optB88-vdW//rev-vdW-DF2 predicts that the reaction RuOF4* → RuF4* + O* on Ru(0001) precovered with 9.8 O per nm² (1.02 nm² cell) (remark: the same calculation in rev-vdW-DF2 missed its lab check on clean surfaces' barriers) has an E_TS − E(gas-phase reactant) of -1.49 eV and a ΔE_TS relative to the clean surface (gas-phase reference for both) of 3.15 eV.